Simulation summary

## the gas-phase ligand exchange BBr3 + BH3 → BHBr2 + BH2Br
ωB97X-D3(BJ) results
r(B–Br) of the reacting bond in the first reactant: 1.89 Å
B-Br Mayer BO (reacting bond, reactant 1): 1.38
q_Hirshfeld(B) in the first reactant: 0.09 e
length of the reacting B–H bond in the second reactant: 1.20 Å
second-reactant Mayer bond order for the B–H bond that undergoes reaction: 0.98
charge on the boron centre in the second reactant by Hirshfeld partitioning: 0.18 e

## gaseous BBr3(NCMe), name: (acetonitrile)tribromoboron
ωB97X-D3(BJ) results
centre-to-ligand B–Br distance: 1.983 Å
B–N distance: 1.575 Å
bromine–boron–bromine angle: 113 deg
bromine–boron–nitrogen angle: 105 deg

## gaseous BBr3(PMe3)
PBE0-D3(BJ) results
B-Br bond length (central atom to ligand): 2.002 Å
B-P bond length (central atom to ligand): 1.942 Å
q_IAO of the central B: -0.26 e
Q_Bader of the central B: 1.38 e

## gas-phase protonolysis TS for BBr3 + HCOOH → BBr2OCHO + HBr, reaction path with spin multiplicity 1
ωB97X-D3(BJ) results
breaking B–Br bond length: 2.47 Å
B–Br Mayer BO (bond being broken): 0.50
breaking H–O bond length: 1.44 Å
H–O Mayer BO (bond being broken): 0.23
incipient B–O bond distance: 1.43 Å
BO_Mayer(B–O) of the forming bond: 1.10

## gaseous BBrI⁻, singlet, anion of: bromoiodoboron
ωB97X-D3(BJ) results
B–Br distance: 2.065 Å
B–I distance: 2.372 Å
bromine–boron–iodine angle: 102 deg

## first-order saddle point on the gas-phase ligand-exchange pathway from BBr3 + SiH2Cl2 to BBr2Cl + SiH2BrCl, reaction path with spin multiplicity 1
ωB97X-D3(BJ) results
breaking B–Br bond length: 2.06 Å
B–Br Mayer BO (bond being broken): 0.91
breaking Si–Cl bond length: 2.32 Å
Si–Cl Mayer BO (bond being broken): 0.67
incipient B–Cl bond distance: 1.94 Å
BO_Mayer(B–Cl) of the forming bond: 0.82

## gaseous BBr3(CO)
PBE0-D3(BJ) results
B-Br bond length (central atom to ligand): 1.982 Å
B-C bond length (central atom to ligand): 1.580 Å
q_IAO of the central B: -0.14 e
Q_Bader of the central B: 1.62 e

## first-order saddle point on the gas-phase ligand-exchange pathway from TiBr4 + BCl3 to TiBr3Cl + BBrCl2, singlet pathway, elementary step 2 of 2
ωB97X-D3(BJ) results
B–Br distance (bond formed in the reaction): 1.99 Å
Mayer bond order of the B–Br bond formed in the reaction: 1.03